Calculated properties

crystal  system  theory  remark  result
hydroxylated alpha-phase Al2O3 (0001) with 15.3 × 10¹⁴ bridging OH groups per cm²  Cl atom (bonded to Al; accepting 2 H bonds from O) of intact adsorbed AlMe2Cl, adsorption density 0.73 nm⁻²  PBEsol ΔSCF on r2SCAN+rVV10 geometries  not checked against measurements  core-level Cl 2p3/2 binding-energy shift (relative to Cl bonded to Al in gaseous AlMe2Cl) -2.57 eV
α-cristobalite SiO2(101) surface with 4.9 NH2 groups per nm²  Cl atom (in Cl3Hf; bonded to Hf; one of 3 alike) of the adsorbed product of the step N-H* + HfCl4 → N-HfCl3* + HCl, adsorption density 0.61 nm⁻²  PBEsol ΔSCF on r2SCAN+rVV10 geometries  not checked against measurements; one of several forms of this termination; the surface is metastable, as it has a lower form; the product may have lower forms  core-level Cl 2p3/2 binding-energy shift (relative to Cl bonded to Hf in gaseous HfCl4) -3.64 eV
monoclinic ZrO2(-111) hydroxylated to 4.5 bridged OH groups/nm²  Cl atom (bonded to Hf, and to Zr of the surface; one of 2 alike) of intact adsorbed HfCl4, adsorption density 0.75 nm⁻²  PBEsol ΔSCF on r2SCAN+rVV10 geometries  not checked against measurements; a bond of the surface opens  core-level Cl 2p3/2 binding-energy shift (relative to Cl bonded to Hf in gaseous HfCl4) -2.58 eV
clean (111) facet of bixbyite-structured In2O3  Cl atom (bonded to 2 In of the surface) of reacted SiMe3Cl (split into C3H9Si (on O) and Cl (on In)), adsorption density 0.56 nm⁻²  PBEsol ΔSCF on r2SCAN+rVV10 geometries  not checked against measurements; other products may be lower  core-level Cl 2p3/2 binding-energy shift (relative to Cl bonded to Si in gaseous SiMe3Cl) -1.78 eV
dimerized (100) face of Si0.5Ge0.5, each dimer carrying OH on its silicon atom and H on its germanium atom, with the OH groups zigzagging from side to side along the row  Cl atom (in Cl2HMoO2; bonded to Mo; accepting an H bond from O; one of 2 alike) of reacted MoO2Cl2 (split into Cl2MoO (on Ge and H) and O (on Ge and Si)), adsorption density 0.82 nm⁻²  r2SCAN ΔSCF on r2SCAN+rVV10 geometries  not checked against measurements; one random arrangement of the alloy; other products may be lower  core-level Cl 2p3/2 binding-energy shift (relative to Cl bonded to Mo in gaseous MoO2Cl2) -4.05 eV; initial-state part of the Cl 2p3/2 shift (relative to Cl bonded to Mo in gaseous MoO2Cl2) -2.26 eV; final-state (screening) part of the Cl 2p3/2 shift (relative to Cl bonded to Mo in gaseous MoO2Cl2) -1.79 eV
bare β-Si3N4(0001)  Cl atom (bonded to Si of the surface) of reacted BCl3 (split into BCl2 (on N and Si) and Cl (on Si)), coverage 0.67 per nm²  HSE06 ΔSCF on r2SCAN+rVV10 geometries  not checked against measurements; the surface is metastable, as it has a lower form; other products may be lower  core-level Cl 2p3/2 binding-energy shift (relative to Cl bonded to B in gaseous BCl3) -1.73 eV
Ir(111) slab with a p(2×2) array of O adatoms in threefold fcc positions (¼ monolayer)  Cl atom (in Cl2Si; bonded to Si) of reacted Si2Cl6 (split into Cl2Si (on Ir and O), Cl3OSi (with O from the slab, on Ir) and Cl (on Ir)), adsorption density 0.98 nm⁻²  RPBE ΔSCF on r2SCAN+rVV10 geometries  not checked against measurements; other products may be lower  core-level Cl 2p3/2 binding-energy shift (relative to Cl bonded to Si in gaseous Si2Cl6, after adding the adsorbate-free surface's work function) -2.07 eV
p(2×2) asymmetric-dimer reconstruction of clean Si(100)  Cl atom (in Cl4Ta; bonded to Ta, and to Si of the surface) of reacted TaCl5 (split into Cl4Ta (on Si) and Cl (on Si)), adsorption density 0.85 nm⁻²  r2SCAN ΔSCF on r2SCAN+rVV10 geometries  not checked against measurements; other products may be lower  core-level Cl 2p3/2 binding-energy shift (relative to Cl bonded to Ta in gaseous TaCl5, the mean over its unlike such atoms) -1.31 eV; initial-state part of the Cl 2p3/2 shift (relative to Cl bonded to Ta in gaseous TaCl5, the mean over its unlike such atoms) 0.58 eV; final-state (screening) part of the Cl 2p3/2 shift (relative to Cl bonded to Ta in gaseous TaCl5, the mean over its unlike such atoms) -1.89 eV
Mo(110) with one threefold-site O atom per two top-layer Mo atoms (2×1 periodicity)  Cl atom (in C3H7Cl2Si; bonded to Si; one of 2 alike) of reacted Si(nPr)Cl3 (split into C3H7Cl2Si (on O) and Cl (on Mo)), adsorption density 0.89 nm⁻²  RPBE ΔSCF on r2SCAN+rVV10 geometries  not checked against measurements; other products may be lower  core-level Cl 2p3/2 binding-energy shift (relative to Cl bonded to Si in gaseous Si(nPr)Cl3, after adding the adsorbate-free surface's work function) -1.04 eV
pristine ruthenium (0001) substrate  Cl atom (bonded to Si, and to Ru of the surface; one of 3 alike) of intact adsorbed SiCl4, adsorption density 0.99 nm⁻²  RPBE ΔSCF on r2SCAN+rVV10 geometries  not checked against measurements; at best metastable, as a reacted form is lower  core-level Cl 2p3/2 binding-energy shift (relative to Cl bonded to Si in gaseous SiCl4, after adding the adsorbate-free surface's work function) -1.15 eV
pristine rhodium (111) substrate  Cl atom (bonded to Nb, and to 2 Rh of the surface; one of 2 alike) of intact adsorbed NbCl5, adsorption density 1.01 nm⁻²  PBEsol ΔSCF on r2SCAN+rVV10 geometries  not checked against measurements; at best metastable, as a reacted form is lower  core-level Cl 2p3/2 binding-energy shift (relative to Cl bonded to Nb in gaseous NbCl5, 2.32 Å from its heavy neighbour, after adding the adsorbate-free surface's work function) -1.46 eV
ZnO(0001) (wurtzite, hydroxylated, 5.6 bridging OH/nm²)  Cl atom (bonded to 2 Zn of the surface; one of 2 alike) of reacted BCl3 (split into BCl (on O) and 2 × Cl (on Zn)), adsorption density 0.92 nm⁻²  PBEsol ΔSCF on r2SCAN+rVV10 geometries  not checked against measurements; the slab has an unscreened polarization field; other products may be lower  core-level Cl 2p3/2 binding-energy shift (relative to Cl bonded to B in gaseous BCl3) -5.33 eV
bare Cu(111)  Cl atom (bonded to 3 Cu of the surface; one of 2 alike) of reacted Cl2 (split into 2 × Cl (on Cu)), coverage 1.14 per nm²  PBEsol ΔSCF on r2SCAN+rVV10 geometries  not checked against measurements; other products may be lower  core-level Cl 2p3/2 binding-energy shift (relative to Cl bonded to Cl in gaseous Cl2, after adding the adsorbate-free surface's work function) -4.62 eV
hydroxylated (-111) surface of monoclinic HfO2 with 2.3 terminal and 2.3 bridging OH groups per nm²  Cl atom (in ClOS; bonded to S, and to Hf of the surface) of reacted SOCl2 (split into ClOS (on Hf and O) and Cl (on Hf)), adsorption density 0.76 nm⁻²  PBEsol ΔSCF on r2SCAN+rVV10 geometries  not checked against measurements; other products may be lower  core-level Cl 2p3/2 binding-energy shift (relative to Cl bonded to S in gaseous SOCl2) -2.20 eV
pristine tungsten (110) substrate  Cl atom (bonded to 3 W of the surface; one of 3 alike) of reacted Si(nPr)Cl3 (split into C3H7Si (on W) and 3 × Cl (on W)), adsorption density 0.88 nm⁻²  r2SCAN ΔSCF on r2SCAN+rVV10 geometries  not checked against measurements; other products may be lower  core-level Cl 2p3/2 binding-energy shift (relative to Cl bonded to Si in gaseous Si(nPr)Cl3, after adding the adsorbate-free surface's work function) -1.61 eV; initial-state part of the Cl 2p3/2 shift (relative to Cl bonded to Si in gaseous Si(nPr)Cl3, after adding the adsorbate-free surface's work function) 1.61 eV; final-state (screening) part of the Cl 2p3/2 shift (relative to Cl bonded to Si in gaseous Si(nPr)Cl3, after adding the adsorbate-free surface's work function) -3.22 eV
pristine platinum (111) substrate  Cl atom (bonded to 3 Pt of the surface) of reacted SiMe3Cl (split into C3H9Si (on Pt) and Cl (on Pt)), adsorption density 0.94 nm⁻²  r2SCAN ΔSCF on r2SCAN+rVV10 geometries  not checked against measurements; other products may be lower  core-level Cl 2p3/2 binding-energy shift (relative to Cl bonded to Si in gaseous SiMe3Cl, after adding the adsorbate-free surface's work function) -1.11 eV; initial-state part of the Cl 2p3/2 shift (relative to Cl bonded to Si in gaseous SiMe3Cl, after adding the adsorbate-free surface's work function) 2.64 eV; final-state (screening) part of the Cl 2p3/2 shift (relative to Cl bonded to Si in gaseous SiMe3Cl, after adding the adsorbate-free surface's work function) -3.75 eV
amorphous InGaZnO4 with 6.9 OH per nm²  Cl atom (bonded to Ta, and to In of the surface) of intact adsorbed TaCl5, coverage 0.86 per nm²  PBEsol ΔSCF on r2SCAN+rVV10 geometries  not checked against measurements; one small patch, and a learned potential made the glass; the surface is metastable, as it has a lower form; at best metastable, as a reacted form is lower; a bond of the surface opens  core-level Cl 2p3/2 binding-energy shift (relative to Cl bonded to Ta in gaseous TaCl5, 2.27 Å from its heavy neighbour) -2.55 eV
β-Ga2O3 (010) surface without adsorbates  Cl atom (bonded to 2 Ga of the surface) of the adsorbed product of the step HfCl4 → HfCl3* + Cl*, adsorption density 0.73 nm⁻²  r2SCAN ΔSCF on r2SCAN+rVV10 geometries  not checked against measurements; the surface is metastable, as it has a lower form; the product may have lower forms  core-level Cl 2p3/2 binding-energy shift (relative to Cl bonded to Hf in gaseous HfCl4) -0.74 eV; initial-state part of the Cl 2p3/2 shift (relative to Cl bonded to Hf in gaseous HfCl4) 0.60 eV; final-state (screening) part of the Cl 2p3/2 shift (relative to Cl bonded to Hf in gaseous HfCl4) -1.34 eV
pristine RuAl(110)  Cl atom (bonded to Ta) of intact adsorbed TaCl5, adsorption density 1.00 nm⁻²  RPBE ΔSCF on r2SCAN+rVV10 geometries  not checked against measurements; at best metastable, as a reacted form is lower; a charge-transfer final state, so the main line may lie higher  core-level Cl 2p3/2 binding-energy shift (relative to Cl bonded to Ta in gaseous TaCl5, 2.27 Å from its heavy neighbour, after adding the adsorbate-free surface's work function) -3.84 eV
pristine NiAl(110)  Cl atom (bonded to Al and 2 Ni of the surface) of reacted WCl6 (split into Cl4W (on Al and Ni) and 2 × Cl (on Al and Ni)), adsorption density 1.08 nm⁻²  RPBE ΔSCF on r2SCAN+rVV10 geometries  not checked against measurements; other products may be lower  core-level Cl 2p3/2 binding-energy shift (relative to Cl bonded to W in gaseous WCl6, after adding the adsorbate-free surface's work function) -1.96 eV
pristine NiSi(010) in the Pnma setting with b as the smallest lattice parameter  Cl atom (bonded to W, and to Ni of the surface) of intact adsorbed WOCl4, adsorption density 0.89 nm⁻²  PBEsol ΔSCF on r2SCAN+rVV10 geometries  not checked against measurements; the thin slab distorts; the surface is metastable, as it has a lower form; at best metastable, as a reacted form is lower  core-level Cl 2p3/2 binding-energy shift (relative to Cl bonded to W in gaseous WOCl4, after adding the adsorbate-free surface's work function) -2.59 eV
pristine GaAs(110)  Cl atom (bonded to Mo; one of 2 alike) of intact adsorbed MoO2Cl2, adsorption density 0.74 nm⁻²  r2SCAN ΔSCF on r2SCAN+rVV10 geometries  not checked against measurements; less sure, as electrons probably drifted into a level that the hole pulls down  core-level Cl 2p3/2 binding-energy shift (relative to Cl bonded to Mo in gaseous MoO2Cl2) -3.25 eV; final-state (screening) part of the Cl 2p3/2 shift (relative to Cl bonded to Mo in gaseous MoO2Cl2) -2.09 eV
AlN(0001) with three OH and one H2O per four outermost Al atoms, one on each  Cl atom (in Cl3Hf; bonded to Hf; accepting an H bond from O; one of 3 alike) of reacted HfCl4 (split into Cl3Hf (on O) and Cl (with no bond to the surface)), adsorption density 1.00 nm⁻²  HSE06 ΔSCF on r2SCAN+rVV10 geometries  not checked against measurements; the slab has an unscreened polarization field; the surface is metastable, as it has a lower form; other products may be lower  core-level Cl 2p3/2 binding-energy shift (relative to Cl bonded to Hf in gaseous HfCl4) -2.99 eV